YLuSi2O7 in C2 was studied in SevenNet-l3i5 (machine-learned potential), where its formation energy per atom equals -3.3 eV per atom. Nb3Mo3SnGe in R3 was studied in HSE06 (remark: doubtful: it includes the strain energy of another functional's geometry), where its formation energy per atom equals -0.3 eV per atom. K2NaInF6 in I4/m was studied in LDA (remark: doubtful: it includes the strain energy of another functional's geometry), where its formation energy per atom equals -2.9 eV per atom. Within PET-OMat-S (machine-learned potential), Eu2Ag6AlGa3 in P-6m2 is found to have a formation energy per atom of -0.3 eV per atom. Ca3PbF8 in Pm-3m was studied in rSCAN (remark: doubtful: it includes the strain energy of another functional's geometry), where its formation energy per atom equals -3.8 eV per atom. TiPdNiSn in F-43m was studied in r²SCAN, where its formation energy per atom equals -0.5 eV per atom. Ru2PtCuAl4 in C222 was studied in r²SCAN, where its formation energy per atom equals -0.6 eV per atom. Na2In2TeSe3 in C2 was studied in r²SCAN, where its formation energy per atom equals -0.9 eV per atom. Within r²SCAN, PtPd2Al in P4/mmm is found to have a formation energy per atom of -0.7 eV per atom. Within HSE06, ScZnIn2 in P4/mmm (remark: doubtful: it includes the strain energy of another functional's geometry) is found to have a formation energy per atom of -0.4 eV per atom. Within RPA@r²SCAN, TiNi2Al in P4/mmm is found to have a formation energy per atom of -0.5 eV per atom. Within r²SCAN+rVV10, ScHfNi in P4/nmm is found to have a formation energy per atom of -0.3 eV per atom.